Simulation summary

| Crystal | Space group | System | Functional | Remark | Energy of formation [eV] |
|---|---|---|---|---|---|
| InGa3Al3N7 | R3m | neutral Ga-site vacancy (V(Ga)) (site 2 of 3), 42-atom cell, from the pure elements | SOGGA | doubtful: it includes the strain energy of another functional's geometry | 7.7 |